## H_i near HfO2/Ga-terminated GaAs(001), 0.7 Å into the amorphous HfO2 from interface 2, the lower cation-terminated (001) face of GaAs against HfO2, bonded to 1 O at charge +1, bonded to 1 O at charge -1
DFT-r2SCAN results
remark: one site in one model; one charge is only metastable; the H stays a proton, with its electrons on the stack's own atoms; the same calculation in HSE06 missed its lab check
Fermi level position above the GaAs VBM where the stable charge state changes between +1 and 0: 1.53 eV
Fermi level position above the GaAs VBM where the stable charge state changes between +1 and -1: 1.27 eV
Fermi level position above the GaAs VBM where the stable charge state changes between 0 and -1: 1.01 eV

## As-vacancy defect near the interface of pseudomorphically strained In0.5Ga0.5P on GaAs(001), 7.7 Å from interface 1 on the GaAs side, site with 4 Ga neighbors
DFT-HSE06 results
remark: one site in one model; one charge is only metastable; this method missed its lab check
Fermi level position above the GaAs VBM where the stable charge state changes between +3 and +1: -0.07 eV
(+3/+1) charge transition level below the CBM of GaAs: 1.32 eV
Fermi level position above the In0.5Ga0.5P VBM where the stable charge state changes between +3 and +1: 0.28 eV
(+3/+1) charge transition level below the CBM of In0.5Ga0.5P: 1.47 eV
Fermi level position above the GaAs VBM where the stable charge state changes between +2 and +1: -0.23 eV
(+2/+1) charge transition level below the CBM of GaAs: 1.48 eV

## O vacancy near the Al2O3/As-terminated GaAs(001) interface, located 4.0 Å into the amorphous Al2O3 film from interface 1, the upper As-terminated (001) GaAs surface, bonded to 3 Al atoms
DFT-HSE06 results
remark: one site in one model; a metastable level; not converged with the cell's size; a lower structure may be missing; this method missed its lab check
Fermi level position above the GaAs VBM where the stable charge state changes between +2 and +1: 0.62 eV
(+2/+1) charge transition level below the CBM of GaAs: 0.63 eV
Fermi level above the amorphous Al2O3 VBM at which charge states +2 and +1 have equal formation energy: 4.54 eV
conduction band minimum of amorphous Al2O3 minus the (+2/+1) charge transition level: 0.90 eV

## an As vacancy near the interface of pseudomorphic Al0.25Ga0.75As on GaAs(001), 9.2 Å into the GaAs from interface 1, at a site bonded to 4 Ga
DFT-HSE06 results
remark: one site in one model; a metastable level; this method missed its lab check
Fermi level position above the GaAs VBM where the stable charge state changes between +3 and +2: 0.09 eV
(+3/+2) charge transition level below the CBM of GaAs: 1.16 eV
Fermi level position above the Al0.25Ga0.75As VBM where the stable charge state changes between +3 and +2: 0.23 eV
(+3/+2) charge transition level below the CBM of Al0.25Ga0.75As: 1.34 eV
Fermi level position above the GaAs VBM where the stable charge state changes between +1 and 0: 0.75 eV
(+1/0) charge transition level below the CBM of GaAs: 0.50 eV